First-principles data

We ran rev-vdW-DF2//r2SCAN+rVV10 on the etch step *YF3 + *O + HF(g) + HF(g) → *YF3-F + *O-H + HF(g) (HF splitting its H-F bond over YF3 and O, with a second HF as the proton's relay) on fluorinated bixbyite Y2O3(111), with 9.3 F per nm² (1.94 nm² cell) (remark: not checked against measurements; the surface has many forms, and lower ones may exist) and found that its forward barrier from the adsorbed state is 0.97 eV, its transition state energy ETS referenced to the free reactants is -0.37 eV and its transition-state energy relative to the adsorbed products is 0.50 eV.
When AlH3(N(CH3)3) adsorbed on Pt(111) is calculated with r2SCAN+rVV10//rev-vdW-DF2 (remark: the same calculation in rev-vdW-DF2 missed its lab check), the adsorption energy E_ads (negative = bound) is -0.62 eV and the formation energy taking Al(s), CH4(g), NH3(g) and H2(g) as the reference states is 2.31 eV.
When neutral loss of CO on electron ionization of gaseous Mo(CO)3(PH3) (products: Mo(CO)2(PH3)⁺ + CO + 2 e⁻) is calculated with CCSD(T)//ωB97X-D3(BJ) (remark: not checked against measurements; a ground state's spin is unsure), the 0 K thermochemical threshold energy is 9.05 eV.
We ran r2SCAN on substitutional phosphorus on the silicon site in tetragonal hafnium orthosilicate [I4_1/amd] (charge -1, atom: O with 1 P at 1.57 Å and 2 Hf at 2.20 to 2.24 Å, 1.6 Å from the defect) and found that its net Bader charge on O in the ground state is -1.46 e and its shift in the QTAIM atomic charge of O from its value in the defect-free crystal is 0.02 e.
When CH3OH* → CH3* + OH* on the Mo(110) surface with 2.3 (EtCp) nm⁻² preadsorbed (1.75 nm² surface supercell) is calculated with rev-vdW-DF2 (remark: this method missed its lab check on clean surfaces' barriers), the activation energy from the adsorbed reactant is 1.12 eV, the Ea,rev (from separately adsorbed products) is 3.04 eV and the ETS relative to the gas-phase reactant is 0.64 eV.
We ran RPBE on r2SCAN geometries on a PKA on the N sublattice of hexagonal gallium(III) nitride [P6_3mc] (wurtzite phase, 74 eV PKA bonded to 4 Ga, 192 atoms, T = 0 K, launched ~3° off [000-1] and 3° off the vector to a bonded neighbor, aimed to miss the Ga atom 1.9 Å ahead by 0.1 Å, one MD run) (remark: not checked against measurements) and found that its stored defect energy after relaxation is 7.71 eV.
We ran harmonic transition-state theory on optB88-vdW//rev-vdW-DF2 on the C2H2* → 2CH* step on Si-terminated Mo3Si(110) + 17.7 Si/nm² (1.35 nm² surface supercell) (remark: the same calculation in rev-vdW-DF2 missed its lab check on clean surfaces' barriers; the surface itself rearranges; the search may have missed a lower arrangement of the layer; the barrier may be too low, as DFT didn't follow the whole path) and found that its log10 of the rate constant of the forward reaction in s⁻¹ at 200 °C is -0.8, its log10 of the rate constant of the forward reaction in s⁻¹ at 300 °C is 1.6, its log10 of the rate constant of the forward reaction in s⁻¹ at 400 °C is 3.4 and its log10 of the reactive sticking coefficient at 300 °C is 0.0.
When the In_4 cluster on H-terminated 4H-SiC(0001) (one H per top-layer Si atom) (putative global minimum, unreacted with the surface) is calculated with r2SCAN+rVV10 (remark: this method missed its lab check; a larger cell may hold a lower, longer shape), the average adatom–adatom binding energy per atom of the cluster, isolated-adatom reference (positive = attractive) is 1.12 eV, the detachment energy of one atom to an isolated adatom is 1.98 eV, the mean adsorption energy per atom relative to free atoms (positive = exothermic) is 1.47 eV and the E_frag (2 + 2 atoms, fragments adsorbed) is 2.00 eV.